Calculated properties

CaZn2AlSi, thin (100)-oriented layer, ~12 Å thick ({100} of the parent tetragonal lattice), outermost Ca replaced by Sr | GGA-PBEsol | density of states within about 0.2 eV of the Fermi energy 0.359 states/eV per atom